| crystal | case | functional | remark | result |
|---|---|---|---|---|
| gaseous RuH2⁻ | quartet, anion of: ruthenium dihydride | ωB97X-D3(BJ) | - | Hirshfeld charge on Ru -0.39 e; Hirshfeld net atomic charge on each hydrogen -0.31 e; Hirshfeld atomic spin population of ruthenium 2.95; spin population (Hirshfeld) of each hydrogen atom 0.03 |
| gaseous RuF6⁺ | quartet, cation of: ruthenium hexafluoride | ωB97X-D3(BJ) | a ground state's spin is unsure; the ion may have a lower form | Hirshfeld charge on Ru 1.18 e; lowest net atomic charge on F from Hirshfeld population analysis -0.11 e; maximum F partial atomic charge (Hirshfeld) 0.12 e; Hirshfeld atomic spin population of ruthenium 1.28; lowest Hirshfeld spin population among the fluorine atoms 0.04; highest F Hirshfeld spin population 0.99 |
| gaseous RuClBr3 | name: tribromochlororuthenium | ωB97X-D3(BJ) | - | Hirshfeld charge on Ru 0.41 e; Hirshfeld charge on Cl -0.13 e; Hirshfeld net atomic charge on each bromine -0.09 e |
| gaseous Ru(allyl)2(cod)⁺ | doublet, cation of: bis(allyl)(1,5-cyclooctadiene)ruthenium | ωB97X-D3(BJ) | - | Hirshfeld charge on Ru 0.46 e; least positive Hirshfeld charge on one allyl ligand 0.09 e; most positive Hirshfeld charge on one allyl ligand 0.10 e; Hirshfeld charge on the 1,5-cyclooctadiene ligand 0.36 e; Hirshfeld atomic spin population of ruthenium 0.65; lowest Hirshfeld spin population on one allyl ligand 0.07 |
| gaseous Ru(OH)3⁻ | singlet, anion of: trihydroxoruthenium | ωB97X-D3(BJ) | a ground state's spin is unsure | Hirshfeld charge on Ru 0.05 e; Hirshfeld charge on each OH ligand -0.35 e |
| gaseous RuCp(SiH3)(CO)2⁻ | doublet, anion of: dicarbonyl(cyclopentadienyl)(silyl)ruthenium | ωB97X-D3(BJ) | - | Hirshfeld charge on Ru 0.23 e; Hirshfeld fragment charge of Cp -0.42 e; Hirshfeld group charge q(silyl) -0.27 e; lowest net charge of one carbonyl ligand from Hirshfeld population analysis -0.29 e; most positive stockholder (Hirshfeld) charge on a single carbon monoxide ligand -0.24 e; Hirshfeld atomic spin population of ruthenium 0.40 |
| gaseous RuI(CO)4 | name: tetracarbonyliodoruthenium | ωB97X-D3(BJ) | - | Hirshfeld charge on Ru 0.23 e; Hirshfeld charge on I -0.24 e; lowest net charge of one carbonyl ligand from Hirshfeld population analysis -0.03 e; most positive stockholder (Hirshfeld) charge on a single carbon monoxide ligand 0.02 e; Hirshfeld atomic spin population of ruthenium 0.59; Hirshfeld atomic spin population of iodine 0.11 |
| gaseous RuH(CO) | name: carbonylhydridoruthenium | ωB97X-D3(BJ) | - | Hirshfeld charge on Ru 0.28 e; Hirshfeld charge on H -0.11 e; Hirshfeld charge on the CO ligand -0.17 e; Hirshfeld atomic spin population of ruthenium 1.01; Hirshfeld atomic spin population of hydrogen -0.01; sum of Hirshfeld spin populations on C and O of the carbonyl ligand 0.00 |
| gaseous Ru(CO)3(OH2)⁻ | doublet, in loosely held pieces, anion of: aquatricarbonylruthenium | ωB97X-D3(BJ) | - | Hirshfeld charge on Ru 0.00 e; Hirshfeld atomic spin population of ruthenium 0.58 |